LDA gives AuAlSe2 [R-3m] a hole conductivity effective mass (directional harmonic mean) of 0.502 m₀.

r²SCAN predicts that Nb2RuNiSn2 [I-42d] has a computed minimum direct band gap of 0.659 eV.

r²SCAN gives SrAlB2O6 [R-3] a DOS near E_F (about ±0.2 eV) of 0.780 states/eV per atom.

GGA-PBEsol predicts that Ge5C [P21] (+3% uniaxial strain along [010]) has a lowest Γ-point phonon frequency excluding acoustic modes (imaginary reported as negative) of 47.24 cm⁻¹.